DFT results

rev-vdW-DF2 predicts that Ni3Tl2Se2 (nickel thallium selenide) (R-3m, #166) has a volume of 18 Å³ per atom.

HSE06 predicts that the Pt-Ni-Cu-Ga compound PtNi2CuGa4 (P4mm, #99) has a volume of 13 Å³ per atom.